Calculated properties

Crystal; Space group; Theory; Result
C22H22CoN8O6S2; P-1; r2SCAN+rVV10; site moments (Co) 2.59 μB
F6 K1 Na1 Nb1; C2/c; r2SCAN; site moments (Nb) 0.48 μB